{"formula": "Cu2ZnSnS4", "sg": "I-4", "case": "+2.4% biaxial strain in the (001) plane", "xc": "r²SCAN+SOC", "E_strained − E_unstrained [meV per atom]": 5.867, "half-trace of the in-plane stress tensor (compression negative) [GPa]": 1.939}
{"formula": "monoclinic ordered CdS0.25Se0.75", "sg": "Pm", "case": "+0.8% biaxial strain parallel to (001)", "xc": "PET-OMat-S (machine-learned potential)", "E_strained − E_unstrained [meV per atom]": 0.840, "half-trace of the in-plane stress tensor (compression negative) [GPa]": 0.565}
{"formula": "chalcopyrite AgAlTe2", "case": "-0.8% biaxial strain parallel to (110)", "xc": "r2SCAN meta-GGA", "E_strained − E_unstrained [meV per atom]": 0.946, "half-trace of the in-plane stress tensor (compression negative) [GPa]": -0.616}
{"formula": "tetragonal CaAl2Te4", "sg": "P4/nbm", "case": "+1% biaxial strain parallel to (001)", "xc": "WC", "E_strained − E_unstrained [meV per atom]": 0.949, "half-trace of the in-plane stress tensor (compression negative) [GPa]": 0.578}
{"formula": "orthorhombic LaBrI2", "sg": "Cmcm", "case": "-1.5% biaxial strain parallel to (010)", "xc": "rVV10", "E_strained − E_unstrained [meV per atom]": 3.538, "half-trace of the in-plane stress tensor (compression negative) [GPa]": -1.035}
{"formula": "Cd3SnSe4", "sg": "I-42m", "case": "+2% uniaxial strain along [100]", "xc": "DFT-LDA", "E_strained − E_unstrained [meV per atom]": 0.592, "uniaxial stress (+ tensile, − compressive) [GPa]": 0.354}
{"formula": "Cu2CdSiSTe2Se", "sg": "Cm", "case": "+3.6% shear strain between [100] and [010]", "xc": "PET-OMAD-S (machine-learned potential)", "E_strained − E_unstrained [meV per atom]": 1.383, "τ [GPa]": 0.507}
{"formula": "rhombohedral BaGa", "sg": "R-3m", "case": "under uniaxial strain of +3% in the [11-20] direction", "xc": "BEEF-vdW", "E_strained − E_unstrained [meV per atom]": 3.610, "uniaxial stress (+ tensile, − compressive) [GPa]": 0.908}
{"formula": "hexagonal ordered Ge0.5Si0.5C", "sg": "P-6m2", "case": "under uniaxial strain of -0.5% in the [11-20] direction", "xc": "r²SCAN+D3(BJ)", "E_strained − E_unstrained [meV per atom]": 0.546, "uniaxial stress (+ tensile, − compressive) [GPa]": -2.262}
{"formula": "cubic TiIrZnAl", "sg": "F-43m", "case": "under uniaxial strain of -2% in the [111] direction", "xc": "r2SCAN meta-GGA", "E_strained − E_unstrained [meV per atom]": 5.946, "uniaxial stress (+ tensile, − compressive) [GPa]": -6.640}
{"formula": "trigonal Ca2In2S5", "sg": "P-3m1", "case": "-0.8% biaxial strain parallel to (0001)", "xc": "rVV10", "E_strained − E_unstrained [meV per atom]": 0.933, "half-trace of the in-plane stress tensor (compression negative) [GPa]": -0.738}
{"formula": "orthorhombic Al4P2AsSb", "sg": "Amm2", "case": "-0.75% biaxial strain parallel to (001)", "xc": "r2SCAN meta-GGA", "E_strained − E_unstrained [meV per atom]": 0.995, "half-trace of the in-plane stress tensor (compression negative) [GPa]": -0.922}
{"formula": "orthorhombic ordered Ge0.3Si0.7", "sg": "Imm2", "case": "under uniaxial strain of +0.5% in the [010] direction", "xc": "r2SCAN meta-GGA", "E_strained − E_unstrained [meV per atom]": 0.266, "uniaxial stress (+ tensile, − compressive) [GPa]": 0.816}
{"formula": "cubic antiperovskite Ca3SnO", "case": "+0.75% biaxial strain parallel to (111)", "xc": "rSCAN", "E_strained − E_unstrained [meV per atom]": 1.212, "half-trace of the in-plane stress tensor (compression negative) [GPa]": 1.079}
{"formula": "Ni2SiO4 spinel", "case": "+0.8% biaxial strain parallel to (110)", "xc": "rigid-ion Morse (force field)", "E_strained − E_unstrained [meV per atom]": 1.445, "half-trace of the in-plane stress tensor (compression negative) [GPa]": 3.024}
{"formula": "tetragonal In2Ga2BAs5", "sg": "I-4m2", "case": "uniaxial strain ∥ [110]: +4.5%, transverse dimensions constant", "xc": "DFT (PBEsol)", "E_strained − E_unstrained [meV per atom]": 13.81, "uniaxial stress (+ tensile, − compressive) [GPa]": 4.289}
{"formula": "Sb2Se2Te", "sg": "R3m", "case": "+1.2% uniaxial strain along [1-100]", "xc": "DFT-LDA", "E_strained − E_unstrained [meV per atom]": 0.766, "uniaxial stress (+ tensile, − compressive) [GPa]": 0.789}
{"formula": "wurtzite InAs", "sg": "P6_3mc", "case": "under uniaxial strain of +1% in the [11-20] direction", "xc": "GFN1-xTB (tight binding)", "E_strained − E_unstrained [meV per atom]": 0.367, "uniaxial stress (+ tensile, − compressive) [GPa]": 0.431}
{"formula": "tetragonal ordered Ga0.5Al0.5N", "sg": "P4/nmm", "case": "applied [110]–[001] shear of +3%", "xc": "r2SCAN meta-GGA", "E_strained − E_unstrained [meV per atom]": 6.819, "τ [GPa]": 8.179}
{"formula": "trigonal GaAl2P3", "sg": "P3m1", "case": "under uniaxial strain of -1.6% in the [0001] direction", "xc": "AM05", "E_strained − E_unstrained [meV per atom]": 2.494, "uniaxial stress (+ tensile, − compressive) [GPa]": -2.410}
{"formula": "orthorhombic Hf2ZrN", "sg": "Cmmm", "case": "under uniaxial strain of +2.4% in the [010] direction", "xc": "MACE-MPA-0 (machine-learned potential)", "E_strained − E_unstrained [meV per atom]": 5.664, "uniaxial stress (+ tensile, − compressive) [GPa]": 4.280}
{"formula": "ilmenite-type ZnGeO3", "sg": "R-3", "case": "+1.5% biaxial strain in the (11-20) plane", "xc": "r2SCAN meta-GGA", "E_strained − E_unstrained [meV per atom]": 4.398, "half-trace of the in-plane stress tensor (compression negative) [GPa]": 4.603}
{"formula": "cubic BN", "sg": "F-43m", "case": "uniaxial strain ∥ [001]: +3.6%, transverse dimensions constant", "xc": "non-SCC DFTB (tight binding)", "E_strained − E_unstrained [meV per atom]": 15.61, "uniaxial stress (+ tensile, − compressive) [GPa]": 21.35}
{"formula": "rhombohedral ordered SnS0.25Se0.75", "sg": "R-3m", "case": "under uniaxial strain of -3.6% in the [1-100] direction", "xc": "DFT (PBEsol)", "E_strained − E_unstrained [meV per atom]": 5.861, "uniaxial stress (+ tensile, − compressive) [GPa]": -2.012}